First-principles data

Ga1 Nb6 Ti1 (Amm2), Mo_{Ti} center, sublattice concentration 1/4
functional: r²SCAN+rVV10
electronic DOS in a window of about ±0.4 eV centered on the Fermi energy: 0.964 states/eV per atom

Mo1 Ni2 W1 (P4/mmm)
functional: r2SCAN
electronic DOS in a window of about ±0.4 eV centered on the Fermi energy: 0.920 states/eV per atom

Ag1 Au5 Sb1 (P4/mmm), Va_{Sb}[0] center, supercell size: 28 atoms
functional: r²SCAN+rVV10
electronic DOS in a window of about ±0.4 eV centered on the Fermi energy: 0.345 states/eV per atom

Hf1 Mo1 N6 Zr4 (Pm)
functional: r2SCAN
electronic DOS in a window of about ±0.4 eV centered on the Fermi energy: 0.381 states/eV per atom

Ir2Si (Pnma), Cu substituting for Si, 25% Cu
functional: v2-sregTM
electronic DOS in a window of about ±0.4 eV centered on the Fermi energy: 0.602 states/eV per atom

Ga1 Hf1 Ti1 Zn1 (I-4m2), Zn_{Ti}[0] center, supercell size: 32 atoms
functional: r2SCAN
electronic DOS in a window of about ±0.4 eV centered on the Fermi energy: 0.653 states/eV per atom

Ga1 In6 Sn2 (C2/m), Ga_{In}[0] center (next to 9 In and 2 Sn), supercell size: 27 atoms
functional: HSE06
electronic DOS in a window of about ±0.4 eV centered on the Fermi energy: 0.409 states/eV per atom

Bi1 Pd1 Ti6 (Pm-3), Ge_{Bi} center, sublattice concentration 1/4
functional: r²SCAN+SOC
electronic DOS in a window of about ±0.4 eV centered on the Fermi energy: 1.039 states/eV per atom

Ir1 Pt3 Sb8 (R-3), Va_{Sb}[0] center (next to 3 Pt and 1 Sb), supercell size: 24 atoms
functional: PBEsol
electronic DOS in a window of about ±0.4 eV centered on the Fermi energy: 0.419 states/eV per atom

Co3 Ir3 Nb1 W1 (Amm2)
functional: r2SCAN
electronic DOS in a window of about ±0.4 eV centered on the Fermi energy: 0.539 states/eV per atom
spin polarization near the Fermi level: -21.80 %
maximum local spin moment: 1.327 μ_B

Ag1 Ba2 N1 Rh1 (P4/mmm)
functional: HSE12s
electronic DOS in a window of about ±0.4 eV centered on the Fermi energy: 0.363 states/eV per atom

Ba2Au3SnSb4 (C222)
functional: HSE06
electronic DOS in a window of about ±0.4 eV centered on the Fermi energy: 0.248 states/eV per atom

Pd6Ag5Sn (P2/m)
functional: optPBE-vdW
electronic DOS in a window of about ±0.4 eV centered on the Fermi energy: 0.290 states/eV per atom

Ag1 Co4 Se8 (I-4m2)
functional: r2SCAN
electronic DOS in a window of about ±0.4 eV centered on the Fermi energy: 0.532 states/eV per atom

Fe4 Ga1 Sc1 (F-43m), Va_{Fe}[0] center, supercell size: 24 atoms
functional: r²SCAN+rVV10
electronic DOS in a window of about ±0.4 eV centered on the Fermi energy: 0.742 states/eV per atom
spin polarization near the Fermi level: -35.73 %
total magnetic moment per cell: 34.51 μ_B
maximum local spin moment: 2.713 μ_B

Na2 Ni1 O4 Pd1 (P2/m), Cu_{Pd} center, 16.7% Cu-doped
functional: PBEsol
electronic DOS in a window of about ±0.4 eV centered on the Fermi energy: 0.312 states/eV per atom
spin polarization near the Fermi level: 30.19 %
total magnetic moment per cell: 11.31 μ_B
maximum local spin moment: 1.399 μ_B

Si1 Sr1 Zn1 (P6_3/mmc)
functional: SOGGA
electronic DOS in a window of about ±0.4 eV centered on the Fermi energy: 0.305 states/eV per atom

As2 S1 Ti5 (Pbam), Se_{S} center, sublattice concentration 1/4
functional: PBEsol
electronic DOS in a window of about ±0.4 eV centered on the Fermi energy: 0.768 states/eV per atom

Ni1 Rh7 (Fm-3m)
functional: HSEsol
electronic DOS in a window of about ±0.4 eV centered on the Fermi energy: 0.743 states/eV per atom
spin polarization near the Fermi level: -11.07 %
maximum local spin moment: 1.337 μ_B

P2 S4 Zr5 (R-3m), C_{P} center, sublattice concentration 1/6
functional: HSE06+D3(BJ)
electronic DOS in a window of about ±0.4 eV centered on the Fermi energy: 0.271 states/eV per atom

Ag1 Pd7 (Fm-3m), Va_{Ag}[0] center, supercell size: 32 atoms
functional: SCAN
electronic DOS in a window of about ±0.4 eV centered on the Fermi energy: 1.342 states/eV per atom

A15 Nb3Ge (Pm-3n), Rh substituting for Ge, 25% Rh
functional: PBEsol
electronic DOS in a window of about ±0.4 eV centered on the Fermi energy: 0.963 states/eV per atom

NiAl (I41/amd)
functional: vdW-DF2
electronic DOS in a window of about ±0.4 eV centered on the Fermi energy: 0.274 states/eV per atom

Ga3 Pd1 Sc2 (P6_3/mmc)
functional: r²SCAN+SOC
electronic DOS in a window of about ±0.4 eV centered on the Fermi energy: 0.719 states/eV per atom

La2Ru3Fe (R-3m)
functional: optB86b-vdW
electronic DOS in a window of about ±0.4 eV centered on the Fermi energy: 1.180 states/eV per atom
spin polarization near the Fermi level: -19.74 %
maximum local spin moment: 2.272 μ_B

Ca3 Mg4 (P6_3/m), Va_{Ca}[0] center, supercell size: 28 atoms
functional: AM05
electronic DOS in a window of about ±0.4 eV centered on the Fermi energy: 0.791 states/eV per atom

Ti2CoNi2Si4 (P3m1), neutral Ni vacancy (next to 5 Si and 3 Ti), 36-atom cell
functional: LDA
electronic DOS in a window of about ±0.4 eV centered on the Fermi energy: 0.394 states/eV per atom

Al5 Cu1 Ta2 (P4/mmm)
functional: r²SCAN+SOC
electronic DOS in a window of about ±0.4 eV centered on the Fermi energy: 0.486 states/eV per atom

Ba2 Pd3 Sb4 Y1 (C222), Ag_{Pd} center (4-fold site), sublattice concentration 1/9
functional: HSE06
electronic DOS in a window of about ±0.4 eV centered on the Fermi energy: 0.238 states/eV per atom

BaAuGe (P213)
functional: MS-B86bl
electronic DOS in a window of about ±0.4 eV centered on the Fermi energy: 0.470 states/eV per atom

C6 Hf2 Nb1 Ta3 (P-1), Ta_{Hf}[0] center, supercell size: 24 atoms
functional: MS-B86bl
electronic DOS in a window of about ±0.4 eV centered on the Fermi energy: 0.293 states/eV per atom

Cd1 Se4 Sn3 (P4/mmm), Ge_{Sn} center (site 2 of 2), sublattice concentration 1/12
functional: HSEsol
remark: doubtful: the cells may differ in a second way, such as a distortion that only some of them made, so their differences needn't come from the stated change
electronic DOS in a window of about ±0.4 eV centered on the Fermi energy: 0.027 states/eV per atom